Calculated properties

formula, symmetry, case, functional, computed band gap [eV]
(112̄0)-oriented hexagonal P1 Rb1 Zn1 surface, "P6̄m2, no. 187", 10.1 Å film, r2SCAN, 1.51
Ge1 Ir1 La2, -, "film, in (100) orientation,, about 11 Å thick (on the ordered crystal's own axes), with Sc for the outermost La", rVV10, 0.00
(110)-oriented cubic F6 Na1 Rb2 Rh1 surface, "Fm3̄m, no. 225", 12.0 Å film, HSE06, 3.99
(101̄0)-oriented hexagonal Si1 Sn2 Sr6 surface, "P6̄2m, no. 189", 14.9 Å film, PBEsol, 0.00